Compound & Space group & Method & Computed energy gap [eV] \\
\hline
ordered SnGe0.5Si1.5N4 & Pm, #6 & LAK & 2.55 \\